InGeO₃ (P3̄1m) | r2SCAN | 11 component of the elastic stiffness tensor in Voigt notation: 223 GPa | 12 component of the elastic stiffness tensor in Voigt notation: 90.8 GPa | 13 component of the elastic stiffness tensor in Voigt notation: 71.5 GPa | 33 component of the elastic stiffness tensor in Voigt notation: 151 GPa | 44 component of the elastic stiffness tensor in Voigt notation: 33.5 GPa | 15 component of the elastic stiffness tensor in Voigt notation: -9.1 GPa
Ba₃ZnTiWO₉ (P6₃mc) | r2SCAN | 11 component of the elastic stiffness tensor in Voigt notation: 200 GPa | 12 component of the elastic stiffness tensor in Voigt notation: 96.1 GPa | 13 component of the elastic stiffness tensor in Voigt notation: 68.0 GPa | 33 component of the elastic stiffness tensor in Voigt notation: 242 GPa | 44 component of the elastic stiffness tensor in Voigt notation: 39.5 GPa
HfNiRh₂ (P4/mmm) | r2SCAN | 11 component of the elastic stiffness tensor in Voigt notation: 307 GPa | 12 component of the elastic stiffness tensor in Voigt notation: 143 GPa | 13 component of the elastic stiffness tensor in Voigt notation: 181 GPa | 33 component of the elastic stiffness tensor in Voigt notation: 314 GPa | 44 component of the elastic stiffness tensor in Voigt notation: 132 GPa | 66 component of the elastic stiffness tensor in Voigt notation: 138 GPa
lithium zinc phosphate (Pna2₁) | r2SCAN | 11 component of the elastic stiffness tensor in Voigt notation: 99.9 GPa | 12 component of the elastic stiffness tensor in Voigt notation: 33.9 GPa | 13 component of the elastic stiffness tensor in Voigt notation: 45.5 GPa | 22 component of the elastic stiffness tensor in Voigt notation: 104 GPa | 23 component of the elastic stiffness tensor in Voigt notation: 36.9 GPa | 33 component of the elastic stiffness tensor in Voigt notation: 90.2 GPa